| compound | symmetry | method | remark | result |
|---|---|---|---|---|
| Ca₂HfNbN₄ | P2/m | DFT-PBEsol | without LO-TO splitting | highest optical phonon frequency at Γ 622 cm⁻¹ |
| K₃EuBi₂S₆ | C2/m | DFT-PBEsol | - | lowest Γ-point phonon frequency excluding acoustic modes (imaginary reported as negative) 54.89 cm⁻¹ |